First-principles data

With AM05, we obtain for Rb2NbCl6 [Fm-3m] a formation energy per atom of -1.78 eV per atom. Experiment gives Rb2NbCl6 (Fm-3m) a formation enthalpy of -1619 kJ/mol, or -1.864 eV/atom.